monoclinic calcium platinum germanide Ca2PtGe3 (Cm, monoclinic) | r2SCAN | reflectance (450 nm): 53 % | reflectance (550 nm): 53 % | reflectance (633 nm): 50 % | reflectance (650 nm): 49 %
Sr3Ag2Zn4 (C2/m) | r2SCAN | reflectance (450 nm): 68 % | reflectance (550 nm): 67 % | reflectance (633 nm): 67 % | reflectance (650 nm): 67 %
monoclinic Sb2Se (P2/m, monoclinic) | r2SCAN+rVV10 | reflectance (450 nm): 78 % | reflectance (550 nm): 75 % | reflectance (633 nm): 72 % | reflectance (650 nm): 72 %
monoclinic intermetallic Sc2Ni2Zn (C2/c, monoclinic) | r2SCAN | reflectance (450 nm): 52 % | reflectance (550 nm): 55 % | reflectance (633 nm): 55 % | reflectance (650 nm): 55 %
cubic copper titanium oxide Cu3Ti4O12 (Im-3, cubic) | r2SCAN | reflectance (450 nm): 23 % | reflectance (550 nm): 27 % | reflectance (633 nm): 29 % | reflectance (650 nm): 28 %
Ba2AgAu3Ge4 (P-4m2) | r2SCAN | reflectance (450 nm): 44 % | reflectance (550 nm): 47 % | reflectance (633 nm): 53 % | reflectance (650 nm): 54 %
NdSb (P4/mmm) | r2SCAN+rVV10 | reflectance (450 nm): 50 % | reflectance (550 nm): 48 % | reflectance (633 nm): 48 % | reflectance (650 nm): 49 %
orthorhombic intermetallic TiCrMn (Imma, orthorhombic) | r2SCAN | reflectance (450 nm): 59 % | reflectance (550 nm): 61 % | reflectance (633 nm): 63 % | reflectance (650 nm): 62 %
hexagonal intermetallic Ca2YNi6Zn9 (P6/mmm, hexagonal) | r2SCAN | reflectance (450 nm): 51 % | reflectance (550 nm): 55 % | reflectance (633 nm): 59 % | reflectance (650 nm): 60 %
Y6BiSe3S2 (C2/m) | r2SCAN | reflectance (450 nm): 23 % | reflectance (550 nm): 27 % | reflectance (633 nm): 47 % | reflectance (650 nm): 51 %
Pd9Al2Te (P4/mmm) | r2SCAN | reflectance (450 nm): 61 % | reflectance (550 nm): 62 % | reflectance (633 nm): 63 % | reflectance (650 nm): 63 %
hexagonal molybdenum gallium tin carbide Mo4GaSnC2 (P-6m2, hexagonal) | r2SCAN | reflectance (450 nm): 48 % | reflectance (550 nm): 46 % | reflectance (633 nm): 61 % | reflectance (650 nm): 63 %
rhombohedral intermetallic Hf4RhIr2 (R-3m, rhombohedral) | r2SCAN | reflectance (450 nm): 36 % | reflectance (550 nm): 46 % | reflectance (633 nm): 51 % | reflectance (650 nm): 53 %
trigonal strontium platinum ruthenium oxide SrPtRuO6 (P312, trigonal) | r2SCAN | reflectance (450 nm): 19 % | reflectance (550 nm): 14 % | reflectance (633 nm): 13 % | reflectance (650 nm): 31 %
Sc3SiTe2 (C2/m) | r2SCAN | reflectance (450 nm): 37 % | reflectance (550 nm): 38 % | reflectance (633 nm): 41 % | reflectance (650 nm): 42 %
La3NiIr2Zn3 (P-62m) | r2SCAN | reflectance (450 nm): 57 % | reflectance (550 nm): 57 % | reflectance (633 nm): 58 % | reflectance (650 nm): 58 %
cubic scandium tin oxide Sc6Sn2O (Fm-3m, cubic) | r2SCAN | reflectance (450 nm): 41 % | reflectance (550 nm): 40 % | reflectance (633 nm): 38 % | reflectance (650 nm): 36 %
hexagonal Y3Mg3IrCuAl (P-6, hexagonal) | r2SCAN | reflectance (450 nm): 55 % | reflectance (550 nm): 60 % | reflectance (633 nm): 62 % | reflectance (650 nm): 61 %
cubic intermetallic VWMn4 (F-43m, cubic) | r2SCAN | reflectance (450 nm): 59 % | reflectance (550 nm): 60 % | reflectance (633 nm): 59 % | reflectance (650 nm): 59 %
monoclinic zirconium boride Zr2B (C2/m, monoclinic) | r2SCAN | reflectance (450 nm): 52 % | reflectance (550 nm): 57 % | reflectance (633 nm): 60 % | reflectance (650 nm): 60 %
CsCl-type TmCd (Pm-3m) | r2SCAN | reflectance (450 nm): 49 % | reflectance (550 nm): 50 % | reflectance (633 nm): 52 % | reflectance (650 nm): 52 %
rhombohedral intermetallic SrRuIr2Ga4 (R-3m, rhombohedral) | r2SCAN | reflectance (450 nm): 48 % | reflectance (550 nm): 48 % | reflectance (633 nm): 50 % | reflectance (650 nm): 51 %
monoclinic intermetallic Au2ZnSn2 (P2_1/m, monoclinic) | r2SCAN | reflectance (450 nm): 74 % | reflectance (550 nm): 76 % | reflectance (633 nm): 81 % | reflectance (650 nm): 81 %
tetragonal lanthanum palladium tin silicide La2Pd4SnSi3 (P-4m2, tetragonal) | r2SCAN | reflectance (450 nm): 43 % | reflectance (550 nm): 52 % | reflectance (633 nm): 52 % | reflectance (650 nm): 53 %
C15 Laves phase BaPd2 | r2SCAN | reflectance (450 nm): 45 % | reflectance (550 nm): 50 % | reflectance (633 nm): 54 % | reflectance (650 nm): 55 %
CaZn2Al6 (P4/mmm) | r2SCAN | reflectance (450 nm): 78 % | reflectance (550 nm): 76 % | reflectance (633 nm): 78 % | reflectance (650 nm): 78 %
Hf3Pd (P4/mmm) | r2SCAN | reflectance (450 nm): 54 % | reflectance (550 nm): 61 % | reflectance (633 nm): 65 % | reflectance (650 nm): 65 %
rhombohedral titanium palladium nitride Ti2PdN (R3m, rhombohedral) | r2SCAN | reflectance (450 nm): 48 % | reflectance (550 nm): 50 % | reflectance (633 nm): 58 % | reflectance (650 nm): 58 %
tetragonal intermetallic Sc2TaIr9 (P4/mmm, tetragonal) | r2SCAN | reflectance (450 nm): 57 % | reflectance (550 nm): 52 % | reflectance (633 nm): 57 % | reflectance (650 nm): 56 %
hexagonal intermetallic Sc4Pt2Sn (P6_3/mmc, hexagonal) | r2SCAN | reflectance (450 nm): 36 % | reflectance (550 nm): 45 % | reflectance (633 nm): 45 % | reflectance (650 nm): 46 %
MgSn3Te4 (P4/mmm) | r2SCAN+rVV10 | reflectance (450 nm): 62 % | reflectance (550 nm): 58 % | reflectance (633 nm): 71 % | reflectance (650 nm): 71 %
orthorhombic intermetallic Sr2Pd5Ga5 (Pmmm, orthorhombic) | r2SCAN | reflectance (450 nm): 49 % | reflectance (550 nm): 56 % | reflectance (633 nm): 64 % | reflectance (650 nm): 65 %